Simulation summary

Calculations on Si4CGe3 (space group Amm2, orthorhombic) (+0.5% axial strain in the [010] direction) with DFT-LDA yield a theoretical electronic band gap of 0.00 eV.
Calculations on ordered Cd0.8Hg0.2S (space group Imm2, orthorhombic) ((001) in-plane biaxial strain of +1%) with DFT-LDA yield a theoretical electronic band gap of 0.47 eV.
With GGA-PBE, we obtain for Sr3Ti2NbO9 (strontium titanium niobium oxide) (space group P4/mmm, tetragonal) a theoretical electronic band gap of 0.00 eV.
With HSE, we obtain for Zn2ScAl3O8 (zinc scandium aluminum oxide) (space group R-3m, rhombohedral) ((0001) in-plane biaxial strain of +0.8%) a theoretical electronic band gap of 5.41 eV.
Experiment gives Ga2O3 (R-3c) a band gap of 5.1 eV (α, corundum). Calculations on α-Ga2O3 with PBE+D3(BJ) yield a theoretical electronic band gap of 2.77 eV.
With HSE, we obtain for V4FeS8 (vanadium iron sulfide) (space group F-43m, cubic) a theoretical electronic band gap of 0.00 eV.
Calculations on ScAl5N6 (scandium aluminum nitride) (space group R3, rhombohedral) ((11-20) in-plane biaxial strain of +1%) with GGA-PBE yield a theoretical electronic band gap of 3.92 eV.
With rev-vdW-DF2, we obtain for InPO3 (space group R3m, rhombohedral) (+1.5% [11-20] uniaxial strain, lateral dimensions fixed) a theoretical electronic band gap of 0.76 eV.
Calculations on ordered Ir2Ge0.5Si0.5 (space group P-6m2, hexagonal) with DFT-LDA yield a theoretical electronic band gap of 0.00 eV.
With HSE, we obtain for ordered InSe0.5S0.5 (space group P-6m2, hexagonal) a theoretical electronic band gap of 1.35 eV.
In experiments on unstrained SnSe (orthorhombic distorted rock salt), the band gap is 0.9 eV (300 K, indirect). With GGA-PBE, we obtain for rock salt SnSe (space group Fm-3m, cubic) (+1.5% [001] uniaxial strain, lateral dimensions fixed) a theoretical electronic band gap of 0.00 eV.
With RPBE, we obtain for Nb7Ni6 mu phase a theoretical electronic band gap of 0.00 eV.
With HSE, we obtain for ordered Sn0.25Ge0.75Se0.75Te0.25 (space group Pm, monoclinic) a theoretical electronic band gap of 0.90 eV.
Experiment gives SiC (P63mc) a band gap of 3.3 eV (2H, 298 K, indirect, approximate). Calculations on 2H-SiC with HSE06@PBE yield a theoretical electronic band gap of 3.20 eV.
Calculations on Ge3STe2 (space group I4/mmm, tetragonal) with DFT-LDA yield a theoretical electronic band gap of 0.00 eV.
Calculations on ZnSiO3 (space group R32, rhombohedral) with HSE06@PBE yield a theoretical electronic band gap of 5.27 eV.
With GGA-PBEsol, we obtain for HfSiC2 (space group P63mc) (+3% uniaxial strain along [11-20]) a theoretical electronic band gap of 1.23 eV.
Calculations on Ta2NbGe6 (tantalum niobium germanide) (space group C222, orthorhombic) with WC yield a theoretical electronic band gap of 0.00 eV.
With HSE06@PBE, we obtain for GaB3N3P (space group Pmm2, orthorhombic) a theoretical electronic band gap of 2.61 eV.
Calculations on ordered AlAs0.5Sb0.5 (space group R3m, rhombohedral) (biaxially strained by +1.5% in the (0001) plane, cell otherwise fixed) with HSE06@PBE yield a theoretical electronic band gap of 0.83 eV.
Calculations on Pb2BiNbO6 (lead bismuth niobium oxide) (space group Amm2, orthorhombic) with r²SCAN+rVV10 yield a theoretical electronic band gap of 1.84 eV.
Calculations on In2Al2S3Se (space group Pm) (-1.5% biaxial strain in the (010) plane) with GW (G₀W₀@PBE) yield a theoretical electronic band gap of 2.01 eV.
With GGA-PBEsol, we obtain for InGa2N3 (indium gallium nitride) (space group P3m1, trigonal) ((0001) in-plane biaxial strain of -1%) a theoretical electronic band gap of 0.43 eV.
Calculations on MgNiTi2O6 (space group R3) (+2% biaxial strain in the (0001) plane, other dimensions held) with PBEsol+U yield a theoretical electronic band gap of 3.29 eV.